r2SCAN with spin–orbit coupling gives orthorhombic Al5P3S3 (Pmm2, #25) a relaxation-time-normalized electrical conductivity of the undoped crystal parallel to the a axis at 900 K of 8e-05 ×10¹⁸ per Ω m s, a b-axis electrical conductivity per relaxation time σ/τ of the undoped material at 900 K of 2.3e-05 ×10¹⁸ per Ω m s and an intrinsic c-axis conductivity per unit relaxation time (σc/τ) at T = 900 K of 3.7e-05 ×10¹⁸ per Ω m s.
HSE06 with spin–orbit coupling predicts that monoclinic Al2Se5 (C2/m, #12) has an intrinsic electrical conductivity in the most conductive direction divided by the relaxation time at 900 K of 0.00013 ×10¹⁸ per Ω m s, an undoped electrical conductivity normalised by relaxation time τ (second principal axis, 900 K) of 2.4e-05 ×10¹⁸ per Ω m s and an intrinsic conductivity per relaxation time σ/τ at 900 K along the least conductive axis of 8e-06 ×10¹⁸ per Ω m s.